Computed values

L12 TaRh3 (Pm-3m), averaged over orientations, single crystal with fully diffuse surfaces by RPBE + a Boltzmann size-effect model (remark: not checked against measurements; its bulk resistivity comes from a calculation that missed its lab check) => thin-film resistivity at 295 K (5 nm thick) 19.2 μΩ cm, thin-film resistivity at 295 K (10 nm thick) 14.5 μΩ cm, thin-film resistivity at 295 K (20 nm thick) 12.0 μΩ cm, thin-film resistivity at 295 K (50 nm thick) 10.4 μΩ cm
Ni3Sn (Pmmn), (101) top surface, current in that plane and perpendicular to [010], single crystal with fully diffuse surfaces, with the a axis shorter than b by r2SCAN + a Boltzmann size-effect model (remark: not checked against measurements; its bulk resistivity comes from a calculation that missed its lab check) => thin-film resistivity at 295 K (5 nm thick) 17.8 μΩ cm, thin-film resistivity at 295 K (10 nm thick) 12.7 μΩ cm, thin-film resistivity at 295 K (20 nm thick) 9.91 μΩ cm
rutile iridium oxide, averaged over orientations, single crystal with fully diffuse surfaces by r2SCAN + spin-orbit coupling + a Boltzmann size-effect model (remark: not checked against measurements; its bulk resistivity comes from a calculation that missed its lab check) => thin-film resistivity at 295 K (5 nm thick) 27.9 μΩ cm, thin-film resistivity at 295 K (10 nm thick) 21.0 μΩ cm, thin-film resistivity at 295 K (20 nm thick) 17.2 μΩ cm, thin-film resistivity at 295 K (50 nm thick) 15.0 μΩ cm
CaRh2Ge2 (#139), (101) top surface, current in that plane and perpendicular to [010], single crystal with fully diffuse surfaces by r2SCAN + a Boltzmann size-effect model (remark: not checked against measurements; its bulk resistivity comes from a calculation that missed its lab check) => thin-film resistivity at 295 K (5 nm thick) 24.1 μΩ cm, thin-film resistivity at 295 K (10 nm thick) 17.0 μΩ cm, thin-film resistivity at 295 K (20 nm thick) 13.3 μΩ cm
SrAu5 (#191), (10-10) top surface, current in that plane and perpendicular to [0001], single crystal with fully diffuse surfaces by r2SCAN + a Boltzmann size-effect model (remark: not checked against measurements; its bulk resistivity comes from a calculation that missed its lab check) => thin-film resistivity at 295 K (5 nm thick) 33.9 μΩ cm, thin-film resistivity at 295 K (10 nm thick) 28.7 μΩ cm, thin-film resistivity at 295 K (20 nm thick) 25.7 μΩ cm
L21 Au2ScAl, averaged over orientations, single crystal with fully diffuse surfaces by RPBE + a Boltzmann size-effect model (remark: not checked against measurements; its bulk resistivity comes from a calculation that missed its lab check; the phonons aren't converged; the lattice has imaginary phonons at 295 K in one or more functionals) => thin-film resistivity at 295 K (5 nm thick) 44.3 μΩ cm, thin-film resistivity at 295 K (10 nm thick) 38.5 μΩ cm, thin-film resistivity at 295 K (20 nm thick) 35.8 μΩ cm, thin-film resistivity at 295 K (50 nm thick) 34.3 μΩ cm
D022 VNi3, (100) top surface, current along [010], single crystal with fully diffuse surfaces by r2SCAN + a Boltzmann size-effect model (remark: not checked against measurements; its bulk resistivity comes from a calculation that missed its lab check) => thin-film resistivity at 295 K (5 nm thick) 22.3 μΩ cm, thin-film resistivity at 295 K (10 nm thick) 18.4 μΩ cm, thin-film resistivity at 295 K (20 nm thick) 16.1 μΩ cm
L12 LaSn3 (Pm-3m), (110) top surface, current in that plane and perpendicular to [001], single crystal with fully diffuse surfaces by r2SCAN + a Boltzmann size-effect model (remark: not checked against measurements; its bulk resistivity comes from a calculation that missed its lab check; the lattice has imaginary phonons at 295 K in one or more functionals) => thin-film resistivity at 295 K (5 nm thick) 34.8 μΩ cm, thin-film resistivity at 295 K (10 nm thick) 30.7 μΩ cm, thin-film resistivity at 295 K (20 nm thick) 28.7 μΩ cm
CsCl-type RuSi (Pm-3m), (110) top surface, current in that plane and perpendicular to [001], single crystal with fully diffuse surfaces by r2SCAN + a Boltzmann size-effect model (remark: not checked against measurements; its bulk resistivity comes from a calculation that missed its lab check) => thin-film resistivity at 295 K (5 nm thick) 19.6 μΩ cm, thin-film resistivity at 295 K (10 nm thick) 12.9 μΩ cm, thin-film resistivity at 295 K (20 nm thick) 9.00 μΩ cm
γ-TiCu (#129), (101) top surface, current in that plane and perpendicular to [010], single crystal with fully diffuse surfaces by r2SCAN + a Boltzmann size-effect model (remark: not checked against measurements; its bulk resistivity comes from a calculation that missed its lab check) => thin-film resistivity at 295 K (5 nm thick) 39.9 μΩ cm, thin-film resistivity at 295 K (10 nm thick) 31.6 μΩ cm, thin-film resistivity at 295 K (20 nm thick) 27.6 μΩ cm
Heusler Rh2CuSn (#225), (111) top surface, current along [10-1], single crystal with fully diffuse surfaces by r2SCAN + a Boltzmann size-effect model (remark: not checked against measurements; its bulk resistivity comes from a calculation that missed its lab check) => thin-film resistivity at 295 K (5 nm thick) 17.9 μΩ cm, thin-film resistivity at 295 K (10 nm thick) 11.6 μΩ cm, thin-film resistivity at 295 K (20 nm thick) 8.10 μΩ cm
MgNi2Sn (#225), (001) top surface, current in that plane and perpendicular to [110], single crystal with fully diffuse surfaces by r2SCAN + a Boltzmann size-effect model (remark: not checked against measurements; its bulk resistivity comes from a calculation that missed its lab check) => thin-film resistivity at 295 K (5 nm thick) 19.6 μΩ cm, thin-film resistivity at 295 K (10 nm thick) 14.6 μΩ cm, thin-film resistivity at 295 K (20 nm thick) 11.6 μΩ cm
YRu2Si2 (I4/mmm), (111) top surface, current in that plane and perpendicular to [1-10], single crystal with fully diffuse surfaces by r2SCAN + a Boltzmann size-effect model (remark: not checked against measurements; its bulk resistivity comes from a calculation that missed its lab check) => thin-film resistivity at 295 K (5 nm thick) 19.5 μΩ cm, thin-film resistivity at 295 K (10 nm thick) 15.8 μΩ cm, thin-film resistivity at 295 K (20 nm thick) 13.7 μΩ cm
copper disulfide (#58), averaged over orientations, single crystal with fully diffuse surfaces by PBEsol + a Boltzmann size-effect model (remark: not checked against measurements; its bulk resistivity comes from a calculation that missed its lab check) => thin-film resistivity at 295 K (5 nm thick) 32.3 μΩ cm, thin-film resistivity at 295 K (10 nm thick) 26.0 μΩ cm, thin-film resistivity at 295 K (20 nm thick) 22.8 μΩ cm, thin-film resistivity at 295 K (50 nm thick) 21.0 μΩ cm
Al2Ti (#65), averaged over orientations, single crystal with fully diffuse surfaces, with the a axis shorter than b by RPBE + a Boltzmann size-effect model (remark: not checked against measurements; its bulk resistivity comes from a calculation that missed its lab check) => thin-film resistivity at 295 K (5 nm thick) 39.8 μΩ cm, thin-film resistivity at 295 K (10 nm thick) 30.3 μΩ cm, thin-film resistivity at 295 K (20 nm thick) 25.3 μΩ cm, thin-film resistivity at 295 K (50 nm thick) 22.3 μΩ cm
β-tungsten monoboride (#63), averaged over orientations, single crystal with fully diffuse surfaces by RPBE + a Boltzmann size-effect model (remark: not checked against measurements; its bulk resistivity comes from a calculation that missed its lab check) => thin-film resistivity at 295 K (5 nm thick) 22.6 μΩ cm, thin-film resistivity at 295 K (10 nm thick) 18.8 μΩ cm, thin-film resistivity at 295 K (20 nm thick) 16.8 μΩ cm, thin-film resistivity at 295 K (50 nm thick) 15.7 μΩ cm
L10 PdZn (#123), (111) top surface, current along [1-10], single crystal with fully diffuse surfaces by r2SCAN + a Boltzmann size-effect model (remark: not checked against measurements; its bulk resistivity comes from a calculation that missed its lab check) => thin-film resistivity at 295 K (5 nm thick) 17.9 μΩ cm, thin-film resistivity at 295 K (10 nm thick) 11.5 μΩ cm, thin-film resistivity at 295 K (20 nm thick) 8.16 μΩ cm
α-MoSi2 (I4/mmm), (001) top surface, current along [100], single crystal with fully diffuse surfaces by r2SCAN + a Boltzmann size-effect model (remark: not checked against measurements; its bulk resistivity comes from a calculation that missed its lab check) => thin-film resistivity at 295 K (5 nm thick) 31.5 μΩ cm, thin-film resistivity at 295 K (10 nm thick) 26.3 μΩ cm, thin-film resistivity at 295 K (20 nm thick) 23.0 μΩ cm
CaCu5-type YCu5 (P6/mmm), (10-10) top surface, current along [0001], single crystal with fully diffuse surfaces by r2SCAN + a Boltzmann size-effect model (remark: not checked against measurements; its bulk resistivity comes from a calculation that missed its lab check) => thin-film resistivity at 295 K (5 nm thick) 9.24 μΩ cm, thin-film resistivity at 295 K (10 nm thick) 7.36 μΩ cm, thin-film resistivity at 295 K (20 nm thick) 6.35 μΩ cm
L12 NbZn3 (Pm-3m), averaged over orientations, single crystal with fully diffuse surfaces by PBEsol + a Boltzmann size-effect model (remark: not checked against measurements; its bulk resistivity comes from a calculation that missed its lab check) => thin-film resistivity at 295 K (5 nm thick) 24.1 μΩ cm, thin-film resistivity at 295 K (10 nm thick) 17.6 μΩ cm, thin-film resistivity at 295 K (20 nm thick) 14.1 μΩ cm, thin-film resistivity at 295 K (50 nm thick) 11.9 μΩ cm
L12 Al3Zr (Pm-3m), (001) top surface, current along [100], single crystal with fully diffuse surfaces by r2SCAN + a Boltzmann size-effect model (remark: not checked against measurements; its bulk resistivity comes from a calculation that missed its lab check) => thin-film resistivity at 295 K (5 nm thick) 18.7 μΩ cm, thin-film resistivity at 295 K (10 nm thick) 14.4 μΩ cm, thin-film resistivity at 295 K (20 nm thick) 12.1 μΩ cm
Ti2PbC (P63/mmc), (10-11) top surface, current in that plane and perpendicular to [-12-10], single crystal with fully diffuse surfaces by r2SCAN + a Boltzmann size-effect model (remark: not checked against measurements; its bulk resistivity comes from a calculation that missed its lab check) => thin-film resistivity at 295 K (5 nm thick) 89.8 μΩ cm, thin-film resistivity at 295 K (10 nm thick) 72.8 μΩ cm, thin-film resistivity at 295 K (20 nm thick) 63.9 μΩ cm
MnP-type PdSi (Pnma), (100) top surface, current along [010], single crystal with fully diffuse surfaces by r2SCAN + a Boltzmann size-effect model (remark: not checked against measurements; its bulk resistivity comes from a calculation that missed its lab check) => thin-film resistivity at 295 K (5 nm thick) 34.4 μΩ cm, thin-film resistivity at 295 K (10 nm thick) 25.7 μΩ cm, thin-film resistivity at 295 K (20 nm thick) 21.1 μΩ cm
Rh2Si (#62), (111) top surface, current along [1-10], single crystal with fully diffuse surfaces by r2SCAN + a Boltzmann size-effect model (remark: not checked against measurements; its bulk resistivity comes from a calculation that missed its lab check) => thin-film resistivity at 295 K (5 nm thick) 77.2 μΩ cm, thin-film resistivity at 295 K (10 nm thick) 68.9 μΩ cm, thin-film resistivity at 295 K (20 nm thick) 64.9 μΩ cm
cubic Laves phase CuBe2, averaged over orientations, single crystal with fully diffuse surfaces by RPBE + a Boltzmann size-effect model (remark: not checked against measurements; its bulk resistivity comes from a calculation that missed its lab check) => thin-film resistivity at 295 K (5 nm thick) 16.8 μΩ cm, thin-film resistivity at 295 K (10 nm thick) 11.6 μΩ cm, thin-film resistivity at 295 K (20 nm thick) 8.65 μΩ cm, thin-film resistivity at 295 K (50 nm thick) 6.69 μΩ cm
LiRuGa2 (#225), averaged over orientations, single crystal with fully diffuse surfaces by PBEsol + a Boltzmann size-effect model (remark: not checked against measurements; its bulk resistivity comes from a calculation that missed its lab check) => thin-film resistivity at 295 K (5 nm thick) 26.9 μΩ cm, thin-film resistivity at 295 K (10 nm thick) 22.6 μΩ cm, thin-film resistivity at 295 K (20 nm thick) 20.5 μΩ cm, thin-film resistivity at 295 K (50 nm thick) 19.3 μΩ cm
L10 TiGa, (101) top surface, current in that plane and perpendicular to [010], single crystal with fully diffuse surfaces by r2SCAN + a Boltzmann size-effect model (remark: not checked against measurements; its bulk resistivity comes from a calculation that missed its lab check) => thin-film resistivity at 295 K (5 nm thick) 34.4 μΩ cm, thin-film resistivity at 295 K (10 nm thick) 27.5 μΩ cm, thin-film resistivity at 295 K (20 nm thick) 23.9 μΩ cm
Ti3B4 (#71), (111) top surface, current along [1-10], single crystal with fully diffuse surfaces by r2SCAN + a Boltzmann size-effect model (remark: not checked against measurements; its bulk resistivity comes from a calculation that missed its lab check) => thin-film resistivity at 295 K (5 nm thick) 28.2 μΩ cm, thin-film resistivity at 295 K (10 nm thick) 20.6 μΩ cm, thin-film resistivity at 295 K (20 nm thick) 16.5 μΩ cm
Au2TiAl (#225), (111) top surface, current along [10-1], single crystal with fully diffuse surfaces by RPBE + a Boltzmann size-effect model (remark: not checked against measurements; its bulk resistivity comes from a calculation that missed its lab check; the lattice has imaginary phonons at 295 K in one or more functionals) => thin-film resistivity at 295 K (5 nm thick) 65.7 μΩ cm, thin-film resistivity at 295 K (10 nm thick) 58.0 μΩ cm, thin-film resistivity at 295 K (20 nm thick) 54.6 μΩ cm
YCo2Si2 (#139), averaged over orientations, single crystal with fully diffuse surfaces by r2SCAN + a Boltzmann size-effect model (remark: not checked against measurements; its bulk resistivity comes from a calculation that missed its lab check) => thin-film resistivity at 295 K (5 nm thick) 28.9 μΩ cm, thin-film resistivity at 295 K (10 nm thick) 21.5 μΩ cm, thin-film resistivity at 295 K (20 nm thick) 17.4 μΩ cm, thin-film resistivity at 295 K (50 nm thick) 15.0 μΩ cm
Al3Ni (#62), (101) top surface, current along [010], single crystal with fully diffuse surfaces by r2SCAN + a Boltzmann size-effect model (remark: not checked against measurements; its bulk resistivity comes from a calculation that missed its lab check) => thin-film resistivity at 295 K (5 nm thick) 23.4 μΩ cm, thin-film resistivity at 295 K (10 nm thick) 17.9 μΩ cm, thin-film resistivity at 295 K (20 nm thick) 14.9 μΩ cm
V3PN (Cmcm), (001) top surface, current in that plane and perpendicular to [100], single crystal with fully diffuse surfaces by r2SCAN + a Boltzmann size-effect model (remark: not checked against measurements; its bulk resistivity comes from a calculation that missed its lab check; the mean free path is too short for Boltzmann transport to be reliable) => thin-film resistivity at 295 K (5 nm thick) 111 μΩ cm, thin-film resistivity at 295 K (10 nm thick) 102 μΩ cm, thin-film resistivity at 295 K (20 nm thick) 97.9 μΩ cm